According to r²SCAN+U, Gd2Ni2O5 [P-1, No. 2] has a density of 7.35 g cm⁻³ and an energy relative to competing phases of 101 meV atom⁻¹.

According to r²SCAN, HfAl4GeSb [Pmm2] has a density of 5.32 g cm⁻³, an energy relative to competing phases of 196 meV atom⁻¹, an E_coh of 4.01 eV/atom and a DOS(E_F) of 0.26 per eV per atom.

At the r²SCAN+U level, Au2Co2O5 [P42mc, No. 105] shows a density of 7.92 g cm⁻³ and an energy relative to competing phases of 166 meV atom⁻¹.

According to r²SCAN+rVV10, FRe3Se4 [C2/m, No. 12] has a density of 8.10 g cm⁻³, an energy relative to competing phases of -88 meV atom⁻¹ and an E_coh of 5.25 eV/atom.

According to r²SCAN, As2BaGe6In2 [P63/mmc, No. 194] has a density of 5.52 g cm⁻³, an energy relative to competing phases of 37 meV atom⁻¹, an E_coh of 3.59 eV/atom and a DOS(E_F) of 0.01 per eV per atom.

At the r²SCAN level, F2O4TaV [P1, No. 1] shows a density of 4.52 g cm⁻³, an energy relative to competing phases of 13 meV atom⁻¹ and an E_coh of 6.18 eV/atom.

According to r²SCAN, N5NbNiTi2 [C2/m, No. 12] has a density of 6.07 g cm⁻³, an E_coh of 6.04 eV/atom and a DOS(E_F) of 0.078 per eV per atom.

At the r²SCAN level, Y2ZrO5 [Pnma] shows a density of 6.15 g cm⁻³, an energy relative to competing phases of 30 meV atom⁻¹ and an E_coh of 7.34 eV/atom.

At the r²SCAN level, GeHgSb2 [I-42d, No. 122] shows a density of 6.80 g cm⁻³, an energy relative to competing phases of 69 meV atom⁻¹, an E_coh of 2.28 eV/atom and a DOS(E_F) of 0.03 per eV per atom.

At the r²SCAN+U level, CuCoF3 [P-1] shows a density of 5.07 g cm⁻³, an energy relative to competing phases of 38 meV atom⁻¹ and a DOS(E_F) of 0.06 per eV per atom.

According to r²SCAN, GeH6K2 [Fm-3m, No. 225] has a density of 2.15 g cm⁻³, an energy relative to competing phases of 86 meV atom⁻¹ and an E_coh of 2.26 eV/atom.

According to r²SCAN+U, NiO4Sr2 [R32, No. 155] has a density of 5.21 g cm⁻³, an energy relative to competing phases of 110 meV atom⁻¹ and a DOS(E_F) of 0.40 per eV per atom.

At the r²SCAN+U level, CuO3Y [Pnma, No. 62] shows a density of 5.89 g cm⁻³ and an energy relative to competing phases of 63 meV atom⁻¹.

According to r²SCAN, Ga2MoO5 [P21/c, No. 14] has a density of 6.48 g cm⁻³, an energy relative to competing phases of 26 meV atom⁻¹, an E_coh of 5.26 eV/atom and a DOS(E_F) of 0.05 per eV per atom.

At the r²SCAN+rVV10 level, CHf2O2 [C2/m, No. 12] shows a density of 10.86 g cm⁻³, an energy relative to competing phases of 227 meV atom⁻¹ and an E_coh of 7.90 eV/atom.

At the r²SCAN level, Cr2Si [P42/mmc, No. 131] shows a density of 6.22 g cm⁻³, an energy relative to competing phases of 87 meV atom⁻¹, an E_coh of 3.99 eV/atom and a DOS(E_F) of 0.58 per eV per atom.

At the r²SCAN level, Pd3Si3Ti [Immm, No. 71] shows a density of 7.32 g cm⁻³, an energy relative to competing phases of 74 meV atom⁻¹, an E_coh of 5.02 eV/atom and a DOS(E_F) of 0.29 per eV per atom.

According to r²SCAN+rVV10, As2Rh5 [Cmcm, No. 63] has a density of 10.48 g cm⁻³, an energy relative to competing phases of 78 meV atom⁻¹, an E_coh of 5.40 eV/atom and a DOS(E_F) of 0.61 per eV per atom.

According to r²SCAN+rVV10, K2Po4Rb2Zr [P212121, No. 19] has a density of 5.11 g cm⁻³, an energy relative to competing phases of -18 meV atom⁻¹ and an E_coh of 3.17 eV/atom.

According to r²SCAN+U, CoGaO5Sr2 [P1, No. 1] has a density of 5.34 g cm⁻³ and an energy relative to competing phases of 18 meV atom⁻¹.

At the r²SCAN+rVV10 level, Ir2PdS4 [P21/c, No. 14] shows a density of 8.83 g cm⁻³ and an E_coh of 5.06 eV/atom.

According to r²SCAN, Cu5RuO4 [P-1] has a density of 7.14 g cm⁻³, an energy relative to competing phases of 69 meV atom⁻¹, an E_coh of 4.31 eV/atom and a DOS(E_F) of 0.21 per eV per atom.

According to r²SCAN, ScFe [Pmc21] has a density of 4.88 g cm⁻³, an energy relative to competing phases of 38 meV atom⁻¹, an E_coh of 4.43 eV/atom and a DOS(E_F) of 0.63 per eV per atom.

At the r²SCAN+rVV10 level, CO6PtSn [P2/m, No. 10] shows a density of 6.63 g cm⁻³, an energy relative to competing phases of 63 meV atom⁻¹ and an E_coh of 5.09 eV/atom.